Calculated properties

rhombohedral trinickel diselenide in R32, -1.5% biaxial strain in the (0001) plane, other dimensions held | GGA-PBE | electronic density of states near the Fermi level (within about 0.2 eV) 0.424 states/eV per atom | total energy per atom referenced to zero strain 6.621 meV/atom | ⟨σ∥⟩ (tension positive) -4.566 GPa